Task: estimate the r2SCAN result for Li$_{6}$B$_{2}$H (P$\bar{6}$m2).
Answer: energy of formation -0.1 eV/atom